DFT results

* monoclinic Sr3TiV2O9 in C2: r²SCAN+U C11 321 GPa, C12 98.0 GPa, C13 98.8 GPa, C22 332 GPa, C23 99.5 GPa, C33 331 GPa
* CrMn4Ga in C2/m: DFT (r2SCAN) C46 0.0 GPa
* orthorhombic LaSnSb2 in C222_1: r²SCAN+rVV10 (remark: elastically unstable) C44 -11.2 GPa, C55 26.5 GPa, C66 6.8 GPa
* orthorhombic SrHo2O4 in Pnma: DFT (r2SCAN) C44 76.4 GPa, C55 64.8 GPa, C66 63.4 GPa
* monoclinic Ca2Pt2In3 in C2/m: DFT (r2SCAN) C11 103 GPa, C12 54.0 GPa, C13 45.1 GPa, C22 133 GPa, C23 76.0 GPa, C33 130 GPa
* VCrCoPt in Pmmm: DFT (r2SCAN) C44 130 GPa, C55 138 GPa, C66 93.5 GPa
* orthorhombic Tm6Co2Ga in Immm: DFT (r2SCAN) C44 36.2 GPa, C55 30.5 GPa, C66 32.4 GPa
* monoclinic BiCuO2 in C2/m: DFT (r2SCAN) C46 6.8 GPa
* Sr4In5Ge2 in P2/m: DFT (r2SCAN) C11 68.0 GPa, C12 19.6 GPa, C13 24.3 GPa, C22 66.2 GPa, C23 20.9 GPa, C33 74.4 GPa
* triclinic InSnVF6 in P1: r²SCAN+U+rVV10 C45 -1.0 GPa, C46 0.6 GPa, C56 2.1 GPa
* CrO(PO4) in Cc: r²SCAN+U C46 -11.9 GPa
* orthorhombic Ba3MoN4 in Pbca: DFT (r2SCAN) C44 14.5 GPa, C55 28.4 GPa, C66 15.6 GPa
* orthorhombic Ca2Ga2Sn in Cmmm: DFT (r2SCAN) C44 35.0 GPa, C55 41.1 GPa, C66 35.3 GPa
* orthorhombic ZrNiGe in Pnma: DFT (r2SCAN) C44 98.9 GPa, C55 90.3 GPa, C66 110 GPa
* rhombohedral Y2Co3Ru in R-3m: DFT (r2SCAN) C11 170 GPa, C12 103 GPa, C13 100 GPa, C33 201 GPa, C44 15.2 GPa, C14 23.3 GPa
* BiScIn2S6 in P21/m: r²SCAN+rVV10 C44 17.2 GPa, C55 17.5 GPa, C66 13.4 GPa, C15 -4.3 GPa, C25 4.2 GPa, C35 7.4 GPa
* tetragonal SrMgAuSi2 in I-4m2: DFT (r2SCAN) C11 135 GPa, C12 36.0 GPa, C13 44.4 GPa, C33 153 GPa, C44 61.7 GPa, C66 40.6 GPa
* orthorhombic TaNb5 in Cmmm: DFT (r2SCAN) C44 19.5 GPa, C55 59.0 GPa, C66 24.2 GPa
* GaCrTi3Se8 in R3m: DFT (r2SCAN) C11 104 GPa, C12 35.9 GPa, C13 30.1 GPa, C33 108 GPa, C44 30.3 GPa, C14 6.4 GPa
* tetragonal Sc2Mg2PtAuZn2 in P-4m2: DFT (r2SCAN) C11 170 GPa, C12 38.7 GPa, C13 84.3 GPa, C33 122 GPa, C44 66.5 GPa, C66 21.2 GPa
* orthorhombic CaGa4O7 in Pmn2_1: DFT (r2SCAN) C11 82.4 GPa, C12 1.4 GPa, C13 7.4 GPa, C22 41.1 GPa, C23 -7.7 GPa, C33 70.4 GPa
* monoclinic SrLaAgSe3 in P2_1/m: r²SCAN+rVV10 C44 24.3 GPa, C55 10.8 GPa, C66 28.3 GPa, C15 13.3 GPa, C25 3.7 GPa, C35 11.2 GPa
* orthorhombic AgAu5Zn6 in Immm: DFT (r2SCAN) C11 180 GPa, C12 125 GPa, C13 79.2 GPa, C22 131 GPa, C23 126 GPa, C33 181 GPa
* La4PTe3 in Cmmm: r²SCAN+rVV10 C11 104 GPa, C12 19.5 GPa, C13 66.0 GPa, C22 151 GPa, C23 17.2 GPa, C33 105 GPa